Computed values

At the PBEsol (partly with r2SCAN force constants) + T-matrix and Boltzmann transport level, the Sn_Zr defect in monoclinic ZrO2 (P21/c, #14) (neutral defects at 1e20 cm⁻³) (remark: the same calculation in r2SCAN missed its lab check; the host's anharmonic force constants fit less well than usual) shows an average phonon-defect scattering rate at 1.5 THz due to force-constant changes only of 0.88 ns⁻¹, an average phonon-defect scattering rate at 2 THz due to force-constant changes only of 3.0 ns⁻¹, an average phonon-defect scattering rate at 3 THz due to force-constant changes only of 23 ns⁻¹, an average phonon-defect scattering rate at 4 THz due to force-constant changes only of 22 ns⁻¹, an average phonon-defect scattering rate at 6 THz due to force-constant changes only of 15 ns⁻¹ and an average phonon-defect scattering rate at 8 THz due to force-constant changes only of 30 ns⁻¹.

According to DFT (PBEsol), GdScO3 with the perovskite structure (P21/m phase, (001) film, biaxial strain of +2%, a ≤ b in pseudocubic notation) (remark: not checked against measurements) has a cell parameter a of 4.018 Å, a lattice constant b of 4.018 Å, a c-axis length of 3.880 Å, a cell volume per formula unit of 62.56 Å3, an average bond angle at the anions bridging octahedra of 140.8 deg and a maximum lattice angle deviation from 90° of 3.0 deg.

At the ωB97X-D3(BJ) level, the association complex formed by CuI and Si2H6 in the gas phase before they exchange ligands to yield CuH and SiH3SiH2I (singlet state) shows a molar entropy at 298 K and 1 bar referenced to the isolated reactants of -132.5 J/(mol K), a copper–silicon interatomic distance for the additional bond joining the reactants of 2.41 Å, a Mayer bond order for the additional inter-reactant Cu-Si bond of 0.47 and a net Hirshfeld charge on the first reactant moiety of -0.08 e.

According to DD-PBE0 on HSE06 geometries, interstitial Fe in 4H-SiC (P63mc) (4H polytype, charge +1, spin 3/2, about C3v symmetry, nucleus: Fe with 6 C at 2.08 to 2.37 Å and 6 Si at 2.15 to 2.48 Å, part of the defect and with the most spin) (remark: transition-metal guests' couplings missed their lab check; the orbital term is left out, and may be large) has an isotropic component of the ⁵⁷Fe A tensor of -14.7 MHz and an anisotropic ⁵⁷Fe hyperfine coupling constant b (A∥ = a + 2b) of 3.31 MHz.

According to LAK on r2SCAN geometries, an In atom (neighbours O at 2.04, 2.07, 2.14, 2.16 and 2.30 Å; nearest metal Ga at 2.99 Å; 3.68 Å from the defect) at an O vacancy holding one H (charge 0; as H on metal; the missing O was bonded to 2 In and 1 Ga; nearest metals Ga at 1.7 Å, In at 2.7 Å, Zn at 3.3 Å, Ga at 3.3 Å and In at 3.4 Å) in reduced-density amorphous InGaZnO4 (ρ = 4.75 g cm⁻³) (remark: not checked against measurements; a learned potential made the glass; the isotropic part lacks core polarization) has an A_iso(¹¹⁵In) of 56.5 MHz, a weakest principal hyperfine coupling to the indium-115 nucleus of 55.0 MHz, a ¹¹⁵In hyperfine coupling tensor principal component (intermediate in magnitude) of 55.6 MHz and a ¹¹⁵In hyperfine interaction along the principal axis of strongest coupling of 59.0 MHz.

According to r2SCAN meta-GGA, an O atom (bonded to 4 In; 2.67 Å from the defect) at an O vacancy holding two H (charge 0; as two H on metals; the missing O was bonded to 3 In and 1 Ga; nearest metals In at 2.2 Å, In at 2.2 Å, In at 2.2 Å, Ga at 2.3 Å and In at 3.1 Å) in amorphous 4:1:1 indium-gallium-zinc oxide (remark: such values missed their lab check; a learned potential made the glass) has a ¹⁷O C_Q of -2.06 MHz and an asymmetry parameter of the nuclear quadrupole interaction of 0.54.

At the ωB97M(2)//PBE0-D3(BJ) level, the gas-phase reaction Te(tBu)2 → Te(tBu) + tBu (remark: spin-orbit coupling is treated only roughly) shows a reaction enthalpy for bond cleavage at 298 K of 201.9 kJ/mol.

At the HSE06 (partly with r2SCAN force constants) + T-matrix and Boltzmann transport level, the Hf_B defect in cubic BAs (charge state +1, off-center Hf, free-carrier scattering neglected, defect concentration 1×10²⁰ cm⁻³, 300 K, RTA) (remark: the same calculation in r2SCAN missed its lab check on dopants that give free carriers; from a small supercell, whose images affect the defect strongly) shows a frequency below which phonons contribute 50% of κL of 1.5 THz and a phonon mean free path at 50% cumulative thermal conductivity of 710 nm.

According to HSE06 hybrid DFT, a Si dangling bond (backed by two Si and one Ge) with N in place of the Si near the interface of HfO2/SiO2 on Si0.75Ge0.25(001) strained to Si (0.5 Å into the Si0.75Ge0.25 from interface 1, the upper (001) face of Si0.75Ge0.25 against SiO2) (remark: one site in one model; shallow levels aren't counted) has a stable charge state across the Si0.75Ge0.25 band gap of 0.00 e.

According to PBEsol on HSE06 geometries, F on O's site next to a vacancy of Si in alpha-quartz SiO2 (P3221) (charge 0, spin 1/2, about C1 symmetry, nucleus: Si with 4 O at 1.61 to 1.62 Å, 3.29 Å from the atom with the most spin) (remark: the isotropic part lacks core polarization) has a ²⁹Si isotropic hyperfine coupling constant of 0.26 MHz and a ²⁹Si dipolar hyperfine coupling T (A∥ = a_iso + 2T) of -0.70 MHz.

At the rev-vdW-DF2//r2SCAN+rVV10 level, the reaction HBr(g) → HBr(surface, split or whole) on initially bare amorphous HfO2 surface at an adsorbed HBr coverage of 10.0 nm⁻² (1.20 nm² supercell) (remark: not checked against measurements; a rebuilt layer, which a real surface needn't reach; one patch of a glass that a learned potential made) shows a coverage-averaged reaction energy, 0 → this coverage of -1.00 eV and an incremental reaction energy, averaged from 7.5 per nm² up to this coverage of -0.48 eV.

At the optB86b-vdW on r2SCAN geometries level, interstitial Co diffusion in Ti (P63/mmc, #194) (remark: not checked against measurements; a lower path may be missing; activation energies built on it missed their lab check) shows an activation energy for migration in the [001] direction of 0.05 eV and an upper bound on the barrier to 3D long-range migration, Em of 0.10 eV.

According to r2SCAN+rVV10, a single W adatom on the W/Mo(110) surface alloy with 25% W in the top layer (remark: the added element's arrangement is assumed) has an adatom–Mo bond length (shortest) at the lowest-barrier diffusion transition state of 2.35 Å, a perpendicular height at the transition state for the most favourable hop, referenced to the clean surface's highest atom of 1.84 Å, an atoms-in-molecules (AIM) charge at the saddle point of the minimum-barrier hop of -0.19 e and an absolute value of the Hirshfeld-projected spin moment on the adatom, easiest-hop TS of 0.00 μB.

At the B2GP-PLYP-D3(BJ)//ωB97X-D3(BJ) level, the gas-phase EI fragmentation SbOCl3 + e⁻ → [SbOCl2]⁺ (rearrangement ion) + Cl + 2e⁻ (remark: not checked against measurements) shows a reaction threshold energy from thermochemistry at 0 K of 12.02 eV.

According to r2SCAN+rVV10, monoclinic (P21/c) HfO2 with La on 6.25% of the cation sites and Nb on 6.25% of the cation sites (clamped to the polar phase's (001) plane at -2% biaxial strain, in its own lowest orientation, one quasi-random Hf28La2Nb2O64 cell) has a ⟨Z*⟩ of La of 4.36 e, a ⟨Z*⟩ of Hf of 5.19 e, a ⟨Z*⟩ of Nb of 6.21 e and a ⟨Z*⟩ of O of -2.60 e.

At the ωB97M-V/SMD//B3LYP-D4 level, the aqueous cleavage of the Ge-Ge bond of GeH(GeH3)(OH)-GeH3 (a cluster model of germanium) by HF2⁻ (3 further explicit waters, etchant at 1 mol/L, direct path with no adduct) (remark: this method missed its lab check) shows a Gibbs free energy of association of the separated reactants into the reactant complex at 25 °C of 21.5 kJ/mol, a ΔG‡ of the first step (concerted Ge–F formation and Ge–Ge cleavage) measured from the separated reactants at 25 °C of 117.8 kJ/mol, a free energy at 25 °C of the bond-cleaved intermediate with a new group on the centre, relative to the isolated reactants of 111.8 kJ/mol, a G_rel of the 2nd TS (2 H transfers, T = 25 °C, zero at isolated reactants) of 124.6 kJ/mol and a Gibbs free energy of the product complex relative to the separated reactants at 25 °C of -3.1 kJ/mol.